Simulation summary

Ca3VO4 in Pm-3m, cubic / r2SCAN+U / bulk modulus 127 GPa